- wurtzite CdSe, N_i center, with the pure elements as reservoirs: r²SCAN+rVV10 with HSE06 band edges (remark: a lower state may be missing; not checked against measurements) defect formation energy E^f for a mid-gap Fermi level 3.54 eV, stable charge state q at midgap E_F 1 e
- rhombohedral LaAlO3 [R-3c], Sb on La's site, with the pure elements as reservoirs: r²SCAN with HSE06 band edges (remark: not checked against measurements) defect formation energy E^f for a mid-gap Fermi level 7.56 eV, stable charge state q at midgap E_F 0.00 e
- ferroelectric LiNbO3 [R3c], W_Nb center, with the pure elements as reservoirs: rev-vdW-DF2 with HSE06 band edges (remark: not checked against measurements) defect formation energy E^f for a mid-gap Fermi level 1.08 eV, stable charge state q at midgap E_F 1 e
- ordered In0.75Al0.25As [P-43m], Ni_i center, an ordered alloy, with the pure elements as reservoirs: r²SCAN+rVV10 with HSE06 band edges (remark: a lower state may be missing; not checked against measurements) defect formation energy E^f for a mid-gap Fermi level 1.41 eV, stable charge state q at midgap E_F 1 e
- 2H-WS2 [P63/mmc], Na_i center, with the pure elements as reservoirs: r²SCAN+rVV10 with HSE06 band edges (remark: a lower state may be missing; not checked against measurements) defect formation energy E^f for a mid-gap Fermi level -0.22 eV, stable charge state q at midgap E_F 1 e
- α-Ga2O3 [R-3c], Au on Ga's site, with the pure elements as reservoirs: rev-vdW-DF2 with HSE06 band edges (remark: not checked against measurements) defect formation energy E^f for a mid-gap Fermi level 6.53 eV, stable charge state q at midgap E_F 1 e
- tetragonal PbTiO3, Mg_Ti center, with the pure elements as reservoirs: HSE (remark: a hybrid suits this metal reservoir poorly; not checked against measurements) defect formation energy E^f for a mid-gap Fermi level 3.03 eV, stable charge state q at midgap E_F -2 e, E_form at the VBM (q = -2) 6.18 eV
- ZB InAs, Mg_In center, with the pure elements as reservoirs: r²SCAN+rVV10 with HSE06 band edges (remark: not checked against measurements) defect formation energy E^f for a mid-gap Fermi level 0.05 eV, stable charge state q at midgap E_F -1 e
- α-AlF3, Cl_F center, with the pure elements as reservoirs: r²SCAN with HSE06 band edges (remark: not checked against measurements) defect formation energy E^f for a mid-gap Fermi level 4.06 eV, stable charge state q at midgap E_F 0.00 e
- ferroelectric orthorhombic ZrO2, Mg_Zr center, with the pure elements as reservoirs: r²SCAN with HSE06 band edges (remark: not checked against measurements) defect formation energy E^f for a mid-gap Fermi level 4.25 eV, stable charge state q at midgap E_F -2 e
- Si2ON2 [Cmc21], S on N's site, with the pure elements as reservoirs: rev-vdW-DF2 with HSE06 band edges (remark: not converged with the cell's size; not checked against measurements) defect formation energy E^f for a mid-gap Fermi level 3.58 eV, stable charge state q at midgap E_F 1 e
- ordered Ga0.125Al0.875N [Cm], Ru_Ga center, an ordered alloy, with the pure elements as reservoirs: HSE (remark: a hybrid suits this metal reservoir poorly; not checked against measurements) defect formation energy E^f for a mid-gap Fermi level 4.36 eV, stable charge state q at midgap E_F 1 e, E_form at the VBM (q = +2) 0.96 eV, E_form at the VBM (q = +1) 1.75 eV, E_form at the VBM (q = 0) 4.50 eV, E_form at the VBM (q = -1) 7.94 eV
- zinc-blende CdS [F-43m], Ti_i center, with the pure elements as reservoirs: r²SCAN with HSE06 band edges (remark: a lower state may be missing; an unsure finite-size correction; not checked against measurements) defect formation energy E^f for a mid-gap Fermi level -0.43 eV, stable charge state q at midgap E_F 3 e
- Dy2O3 [Ia-3], Si_i center, with the pure elements as reservoirs: rev-vdW-DF2 with HSE06 band edges (remark: a lower state may be missing; an unsure finite-size correction; the guest's 4f shell is frozen; not checked against measurements) defect formation energy E^f for a mid-gap Fermi level 1.02 eV, stable charge state q at midgap E_F 4 e
- ordered Hf0.5Zr0.5O2 [P-1], B_Hf center, an ordered alloy, with the pure elements as reservoirs: r²SCAN with HSE06 band edges (remark: not checked against measurements) defect formation energy E^f for a mid-gap Fermi level 5.71 eV, stable charge state q at midgap E_F -1 e
- α-quartz SiO2 [P3221], interstitial P, with the pure elements as reservoirs: r²SCAN with HSE06 band edges (remark: a lower state may be missing; not checked against measurements) defect formation energy E^f for a mid-gap Fermi level 4.64 eV, stable charge state q at midgap E_F 0.00 e
- Al7BN8 [Cm], Mg_Al center, an ordered alloy, on the 4b site with 4 N neighbours at a mean 1.90 Å, with the pure elements as reservoirs: rev-vdW-DF2 with HSE06 band edges (remark: a lower state may be missing; not checked against measurements) defect formation energy E^f for a mid-gap Fermi level 1.75 eV, stable charge state q at midgap E_F -1 e
- CuAu-ordered Ga0.5Al0.5As [P-4m2], Ba_Ga center, an ordered alloy, with the pure elements as reservoirs: HSE (remark: not checked against measurements) defect formation energy E^f for a mid-gap Fermi level 1.55 eV, stable charge state q at midgap E_F -1 e, E_form at the VBM (q = 0) 1.81 eV, E_form at the VBM (q = -1) 2.47 eV
- cubic Sc2O3 [Ia-3], Cu_i center, with the pure elements as reservoirs: r²SCAN with HSE06 band edges (remark: a lower state may be missing; not checked against measurements) defect formation energy E^f for a mid-gap Fermi level 2.99 eV, stable charge state q at midgap E_F 1 e
- diamond (C), Si_C center, with the pure elements as reservoirs: HSE (remark: not checked against measurements) defect formation energy E^f for a mid-gap Fermi level 4.14 eV, stable charge state q at midgap E_F 0.00 e, E_form at the VBM (q = 0) 4.14 eV
- GeSi3 [P-4m2], Se on Ge's site, an ordered alloy, with the pure elements as reservoirs: rev-vdW-DF2 with HSE06 band edges (remark: not checked against measurements) defect formation energy E^f for a mid-gap Fermi level 1.11 eV, stable charge state q at midgap E_F 1 e
- orthorhombic Ta3N5, C_Ta center, on the 8f site with 6 N neighbours at a mean 2.09 Å, with the pure elements as reservoirs: r²SCAN with HSE06 band edges (remark: not checked against measurements) defect formation energy E^f for a mid-gap Fermi level 6.58 eV, stable charge state q at midgap E_F -1 e
- Si2CN4 [Aea2], Ga_Si center, with the pure elements as reservoirs: r²SCAN with HSE06 band edges (remark: not checked against measurements) defect formation energy E^f for a mid-gap Fermi level 1.98 eV, stable charge state q at midgap E_F -1 e
- ScAl7N8 [Cm], Y on Sc's site, an ordered alloy, with the pure elements as reservoirs: rev-vdW-DF2 with HSE06 band edges (remark: not checked against measurements) defect formation energy E^f for a mid-gap Fermi level 1.47 eV, stable charge state q at midgap E_F 0.00 e
- wurtzite BeO, Mo_Be center, with the pure elements as reservoirs: r²SCAN with HSE06 band edges (remark: not checked against measurements) defect formation energy E^f for a mid-gap Fermi level 9.12 eV, stable charge state q at midgap E_F 1 e
- zinc-blende GaSb [F-43m], La on Ga's site, with the pure elements as reservoirs: r²SCAN+rVV10 with HSE06 band edges (remark: an unsure finite-size correction; not converged with the cell's size; not checked against measurements) defect formation energy E^f for a mid-gap Fermi level -0.18 eV, stable charge state q at midgap E_F 0.00 e
- YAl3N4 [Cm], interstitial Mg, an ordered alloy, with the pure elements as reservoirs: rev-vdW-DF2 with HSE06 band edges (remark: a lower state may be missing; not checked against measurements) defect formation energy E^f for a mid-gap Fermi level 0.88 eV, stable charge state q at midgap E_F 2 e
- hexagonal BN, P_B center, with the pure elements as reservoirs: rev-vdW-DF2 with HSE06 band edges (remark: not checked against measurements) defect formation energy E^f for a mid-gap Fermi level 3.71 eV, stable charge state q at midgap E_F 0.00 e
- rhombohedral BaTiO3 [R3m], interstitial Cr, with the pure elements as reservoirs: rev-vdW-DF2 with HSE06 band edges (remark: a lower state may be missing; not checked against measurements) defect formation energy E^f for a mid-gap Fermi level 1.76 eV, stable charge state q at midgap E_F 2 e
- α-Si3N4 [P31c], interstitial Na, with the pure elements as reservoirs: rev-vdW-DF2 with HSE06 band edges (remark: a lower state may be missing; not checked against measurements) defect formation energy E^f for a mid-gap Fermi level -0.17 eV, stable charge state q at midgap E_F 1 e
- wurtzite ZnO [P63mc], Sb on Zn's site, with the pure elements as reservoirs: HSE (remark: not checked against measurements) defect formation energy E^f for a mid-gap Fermi level 1.71 eV, stable charge state q at midgap E_F 2 e, E_form at the VBM (q = +3) -2.04 eV, E_form at the VBM (q = +2) -0.84 eV, E_form at the VBM (q = +1) 0.53 eV
- rhombohedral Bi2Te3, C_i center, with the pure elements as reservoirs: r²SCAN+rVV10 with HSE06 band edges (remark: a lower state may be missing; not checked against measurements) defect formation energy E^f for a mid-gap Fermi level 4.49 eV, stable charge state q at midgap E_F -2 e